Calculations on the reaction AlI* + H* → Al* + HI* on Al/Sc-terminated Al3Sc(111) with optB88-vdW//rev-vdW-DF2 (remark: the same calculation in rev-vdW-DF2 missed its lab check; only an estimate, as no saddle converged) yield an E_act vs. separately adsorbed reactants of 2.23 eV.
With DFT (r2SCAN), we obtain for an In atom (neighbours O at 2.12, 2.16, 2.17, 2.20, 2.21 and 2.23 Å; nearest metal Ga at 2.91 Å; 4.23 Å from the defect) at an O vacancy (charge +1; the missing O was bonded to 1 In and 2 Ga; nearest metals Ga at 1.8 Å, Ga at 2.0 Å, In at 2.3 Å, In at 3.3 Å and Ga at 3.5 Å) in In-Ga-O in the amorphous phase (In:Ga at. ratio 1:2) (remark: not checked against measurements; a learned potential made the glass; it may ionize in a larger cell; this method's Ga and In couplings were 30 to 70% too small in two measured radicals; the isotropic part lacks core polarization; this form is never the stable one in HSE06) an a_iso(¹¹⁵In) of 151 MHz, a smallest-magnitude eigenvalue of the In-115 hyperfine matrix of 148 MHz, an A_mid(¹¹⁵In) (hyperfine principal value of intermediate magnitude) of 149 MHz and a principal value of A(¹¹⁵In) with the largest magnitude of 155 MHz.
Calculations on gaseous RuCpMe(CO)2 (name: dicarbonyl(cyclopentadienyl)(methyl)ruthenium) with ωB97M-V//ωB97X-D3(BJ) (remark: not checked against measurements) yield a vertical ionization potential of 8.21 eV, an adiabatic IE of 7.70 eV, an EA_adiab of 0.07 eV and a vertical electron detachment energy of the anion of 0.93 eV.
With LAK on r2SCAN+rVV10 geometries, we obtain for 2H-MoSe2 (P63/mmc) with P on 6.25% of the Se sites (2.0×10²¹ cm⁻³) (bulk layered crystal, periodic array of neutral dopants, at the undoped r2SCAN+rVV10 lattice, no spin-orbit coupling) (remark: not checked against measurements) an energy of the conduction valley at 0.25 of the way from K to H relative to the band edge (undoped host) of 0.172 eV, a change on doping in the energy of the conduction valley at 0.25 of the way from K to H relative to the band edge of -0.046 eV, a depth of the valence valley at K below the valence band edge (undoped host) of 0.315 eV and a change on doping in the depth of the valence valley at K below the valence band edge of 0.322 eV.
Calculations on the Al adatom on Al/Sc-terminated C15 Al2Sc(110) (unreconstructed surface, lowest-energy termination) with RPBE (remark: not checked against measurements; uses lower magnetic states in which it wasn't relaxed; this ideal face wouldn't be stable in equilibrium) yield an effective formation energy with chemical potentials set by the stoichiometric bulk crystal at 300 °C of -0.09 eV.
With hybrid DFT (HSE06), we obtain for substitutional Mg at the In site with added H near the interface between amorphous Al2O3 and bixbyite In2O3(001) (3.8 Å past interface 1 into the bixbyite In2O3) (remark: one site in one model) a spin-only total magnetic moment of the supercell, charge state 0 of 0.00 Bohr magnetons.
Calculations on the etch step (*O)SiF3 + HF(g) + HF(g) → *OH + HF(g) + SiF4(g) (HF breaking the last Si-O back bond, with a second HF as the proton's relay; once the site has reacted with 2 HF) on amorphous SiO2 surface with an OH density of 4.1 nm⁻² (initial bond lengths at one Si site: Si–F 1.56, 1.57, 1.57 Å, Si–O 1.60 Å, cell area 1.45 nm²) with r2SCAN+rVV10 (remark: this method missed its lab check on barriers; a better way to the gas may need less; a higher saddle may lie on the way; one patch of a glass that a learned potential made; one site of one small amorphous model; the surface is metastable, as it has a lower form) yield an overall activation barrier including product desorption (maximum energy increase from any state to a subsequent one) of 1.05 eV.
With transition-state theory on optB88-vdW//r2SCAN+rVV10, we obtain for the reaction C2H5O* → C2H4O + H* at a full inhibitor layer of ethanol (bound by EtOH + OH* → C2H5O* + H2O; 3.4 per nm²) on amorphous MoO3 with an OH density of 4.1 nm⁻², as a model of native Mo oxide (1.46 nm² supercell) (remark: r2SCAN+rVV10 missed its lab check on layers' densities and losses; an upper limit; from a constrained structure, not a true saddle; one patch of a glass that a learned potential made; the loss may only thin the layer; with estimated vibrations) a log10 of net reaction events per site per second at 150 °C, disregarding competing reactions of 0.2, a log10 of net reaction events per site per second at 250 °C, disregarding competing reactions of 2.9, a log10 of net reaction events per site per second at 350 °C, disregarding competing reactions of 4.7 and a log10 of net reaction events per site per second at 450 °C, disregarding competing reactions of 5.9.
Calculations on gaseous WF5(SH) (name: pentafluoro(sulfanyl)tungsten) with ωB97M-V//ωB97X-D3(BJ) (remark: not checked against measurements) yield a vertical ionization potential of 10.99 eV, an adiabatic IE of 9.97 eV, a vertical first electron affinity of 2.97 eV, an EA_adiab of 3.43 eV and a vertical electron detachment energy of the anion of 3.92 eV.
Calculations on a proton bound to O at the 180° domain wall on (11-20) in R3c LiTaO3 (the Y wall, charge +1, defect at (0.25, 0.625, 0.875) of the non-polar parent's rhombohedral cell, one defect per 81 Å² of wall) with HSE06 on r2SCAN+rVV10 geometries (remark: not checked against measurements) yield a total barrier to moving the same area of domain wall with no defect present of 0.099 eV.
Calculations on an O atom (bonded to 2 In, 1 Ga and 1 Zn; 2.93 Å from the defect) at an O vacancy holding one H (charge -1; as H on metal; the missing O was bonded to 2 In and 1 Ga; nearest metals Ga at 1.7 Å, In at 1.8 Å, In at 2.2 Å, Ga at 3.3 Å and Zn at 3.5 Å) in InGaZnO4 quenched into the amorphous state at 3 K ps⁻¹ with LAK on r2SCAN geometries (remark: such values missed their lab check; a learned potential made the glass; it may ionize in a larger cell; metals trap two of the electrons, and in HSE06 such forms are almost never as stable as charge +1) yield a nuclear quadrupole coupling constant C_Q of ¹⁷O of -2.24 MHz.
Calculations on a substrate-free layer, 1.77 nm thick, parallel to the (001) plane of tetragonal AsNb [I4_1md] (12 atomic planes, different top and bottom terminations (top: Nb), ordered array of 8.3 H adatoms per nm² on the upper surface, at 300 K, current flow in the better-conducting in-plane ⟨100⟩ direction) with PBEsol + non-self-consistent spin-orbit coupling on rescaled r2SCAN geometries (remark: not checked against measurements; functionals differ widely on its moments) yield a ballistic conductance per unit width for a Fermi level shift of -0.2 eV of 9.97 G₀/nm, a ballistic conductance per unit width for a Fermi level shift of -0.1 eV of 10.0 G₀/nm, a ballistic conductance per unit width for a Fermi level shift of +0.1 eV of 5.43 G₀/nm and a ballistic conductance per unit width for a Fermi level shift of +0.2 eV of 3.61 G₀/nm.
With hybrid DFT (HSE06), we obtain for B at the Y position (B(Y)) in YAG (Al5O12Y3) [Ia-3d] a zero-phonon transition energy for electron capture by the q = +1 defect of 5.24 eV, a lattice reorganization energy λ (e⁻ capture, initial q = +1) of 1.45 eV, a mean phonon energy Eph for capture of an electron by the +1 charge state of 67 meV, a lower bound on the Huang–Rhys factor S for electron capture in charge state +1 of 21.6, a classical barrier height Eb for radiationless electron capture at defect charge +1 of 2.49 eV and an emission maximum assuming radiative electron capture by a center of charge +1 of 3.80 eV.
Calculations on the gas-phase reaction NbF5(NHMe2) → NbF5 + HNMe2 with a collision-limit estimate on CCSD(T)//PBE0-D3(BJ) (remark: not checked against measurements) yield a log10 of an upper bound on the high-pressure rate constant in s⁻¹ at 200 °C of 2.6, a log10 of an upper bound on the high-pressure rate constant in s⁻¹ at 300 °C of 5.3 and a log10 of an upper bound on the high-pressure rate constant in s⁻¹ at 400 °C of 7.2.
With rev-vdW-DF2, we obtain for SiH3Br(ads) on Mo(110) (remark: this method missed its lab check; some starts fell apart, so it may be short-lived) an adsorption energy (negative values indicate binding) of -2.55 eV and a reaction energy to form it from the gases SiH4, HBr and H2 of -3.28 eV.
Calculations on the reaction SiH3CH3(g) + H* → SiH2CH3* + H2(g) (exchange with a surface group; the two bonds swap partners) at a surface Ge atom next to Si on (001)-oriented silicon with a chemisorbed hydrogen adlayer (2×1 reconstruction) (2.36 nm² supercell) with rev-vdW-DF2//r2SCAN+rVV10 (remark: not checked against measurements) yield an Ea (from the adsorbed state) of 1.83 eV, a saddle-point energy relative to the reactant asymptote of 1.57 eV and an overall Ea (max. rise from any state to a later state, incl. desorption) of 1.83 eV.